First-principles data

## tetragonal FeTiN2 (No. 123)
DFT (r2SCAN) results
formation enthalpy: -1.0 eV per atom

## rhombohedral Ni4Ga3Ge4 (No. 148)
DFT (r2SCAN) results
formation enthalpy: -0.2 eV per atom

## anti-ThCr2Si2-type Gd2BiO2
DFT (r2SCAN) results
formation enthalpy: -2.9 eV per atom

## tetragonal ordered Sr0.5Ca0.5Be2Al2N4 (No. 83)
DFT (r2SCAN) results
formation enthalpy: -1.3 eV per atom